crystal	space group	case	method	remark	log10 of the H tracer diffusion coefficient (or its upper bound) at 900 K with 2% H vacancies, from MD with a universal interatomic potential [cm²/s]	log₁₀ of the MD-simulated 900 K H ionic conductivity σ (H vacancy fraction 2%, universal MLIP, may be an upper limit) [S/cm]
BaHBr	P4/nmm	element: H, temperature: 900, vacancies: 2	PET-MAD, by classical dynamics	an upper limit	-7.37	-2.83